Computed values

According to GGA-PBEsol, AuBe (P213, No. 198) (remark: doubtful: the average over energy may be far from the value at the Fermi level itself, and can even change the other way) has a density of states within about 0.4 eV of the Fermi level of 0.209 states/eV per atom.
At the PW91 level, In substituting for Mo in MoOSe (P213) (25% In) shows a density of states within about 0.4 eV of the Fermi level of 0.618 states/eV per atom.